Calculated properties

At the r2SCAN level, the (02-21) surface plane of LaDyAl2O6 (R32) shows a specific surface energy of 1.6 J/m².
According to r2SCAN, the (100) surface plane of TiFeIrAl (F-43m) (no spin) (remark: may be polar) has a specific surface energy of 3.4 J/m².
According to r2SCAN, the (201) surface plane of PdHf11O24 (P1) (remark: may be polar) has a specific surface energy of 1.4 J/m².
According to r2SCAN, the (100) surface plane of TiNiZn2 (Fm-3m) (no spin) has a specific surface energy of 1.6 J/m².
At the r2SCAN+rVV10 level, the (03-1) surface plane of ZrBr2 (P-1) (remark: perhaps lowered by a distortion) shows a specific surface energy of 0.2 J/m².
According to r2SCAN, the (011) surface of TlAg16Ga7B8O32 (P1) has a specific surface energy of 0.5 J/m².
According to r2SCAN, the (001) surface plane of MgZnGa2S5 (Pm) has a specific surface energy of 0.0 J/m².
At the r2SCAN level, the (100) surface plane of TiGeSi (Fdd2) shows a specific surface energy of 1.9 J/m².
According to r2SCAN+rVV10, the (041) surface plane of AcI3 (Cmcm) has a specific surface energy of 0.2 J/m².
According to r2SCAN, the (001) surface plane of BaLa2BC2O (Cmcm) has a specific surface energy of 0.5 J/m².
At the r2SCAN level, the (102) surface plane of Hf2TiO6 (P2_1/c) shows a specific surface energy of 1.3 J/m².
At the PBEsol level, the (110) surface plane of Ni2PtGa3 (Cmmm) (no spin) shows a specific surface energy of 1.6 J/m².
According to r2SCAN+rVV10, the (110) surface of CsCa2Cl5 (Cmmm) has a specific surface energy of 0.3 J/m².
At the r2SCAN level, the (001) surface plane of PbHg10Ge4Te20 (I-4) (remark: may be polar) shows a specific surface energy of 0.2 J/m².
According to optB86b-vdW, the (001) surface plane of HfBi (P4/nmm) has a specific surface energy of 0.3 J/m².
At the r2SCAN level, the (01-15) surface plane of Mg2Ni3Pt (R-3m) shows a specific surface energy of 1.7 J/m².
At the r2SCAN level, the (041) surface plane of Ba5NiCu4 (Cmcm) (no spin) shows a specific surface energy of 0.3 J/m².
According to r2SCAN, the (0001) surface of NaY2Al7C7 (P-3m1) (remark: may be polar) has a specific surface energy of 1.1 J/m².
At the r2SCAN+rVV10 level, the (130) surface of Cs2Rb2PdTe2Cl2 (Cmmm) shows a specific surface energy of 0.4 J/m².
According to r2SCAN, the (112) surface plane of HfGe (I4_1/amd) has a specific surface energy of 1.1 J/m².
At the r2SCAN level, the (010) surface plane of NiPd3Cu2In2 (Fmmm) (no spin) shows a specific surface energy of 1.4 J/m².
At the r2SCAN+rVV10 level, the (11-1) surface plane of HfZrO4 (P2_1/c) shows a specific surface energy of 1.5 J/m².
According to r2SCAN, the (001) surface plane of Ba16GdSc14AlO40 (Pm) has a specific surface energy of 1.0 J/m².
At the r2SCAN level, the (101) surface plane of Sn2Nb2O7 (I-42d) (remark: perhaps lowered by a distortion) shows a specific surface energy of 0.6 J/m².